First-principles data

gaseous tin dichloride (SnCl2), Sn atom (bonded to 2 Cl), one molecule in free space | r²SCAN+rVV10 | bond length Sn-Cl: 2.37 Å